Calculated properties

At the RPBE level, S substituting for Al at the Σ3 (111)[1-10] symmetric tilt grain boundary in CsCl-type RuAl (1.62 solute atoms per nm²) (remark: not checked against measurements) shows a minimum E_seg with respect to an equivalent bulk RuAl site (negative if bound) of -0.50 eV.